DFT results

## SiO2 on pseudomorphic Si0.75Ge0.25(001) with the in-plane lattice constant of Si, Si dangling bond (backed by two Si and one Ge, a centre of the Pb family) near the interface, 0.9 Å into the Si0.75Ge0.25 from interface 1, total charge +1, reaction: Si-H → bare Si + H on a nearby anion
HISS results
remark: one path at one site in one model; the same calculation in HSE06 missed its lab check
final-state energy relative to the neutral passivated site and a hole at the valence-band top of Si0.75Ge0.25: 1.83 eV